* amorphous indium zinc oxide with an atomic In:Zn ratio of 1:3, In atom (neighbours O at 2.03, 2.10, 2.13, 2.21 and 2.32 Å; nearest metal Zn at 2.90 Å; 2.37 Å from the defect) at an O vacancy (charge +1; the missing O was bonded to 1 In and 3 Zn; nearest metals Zn at 2.0 Å, Zn at 2.2 Å, In at 2.4 Å, Zn at 2.8 Å and Zn at 3.4 Å): r²SCAN (remark: not checked against measurements; a learned potential made the glass; it may ionize in a larger cell; this method's Ga and In couplings were 30 to 70% too small in two measured radicals; the isotropic part lacks core polarization; this form is never the stable one in HSE06) isotropic ¹¹⁵In hyperfine coupling 120 MHz, principal ¹¹⁵In hyperfine value (smallest in size) 114 MHz, principal ¹¹⁵In hyperfine value (middle in size) 115 MHz, principal ¹¹⁵In hyperfine value (largest in size) 131 MHz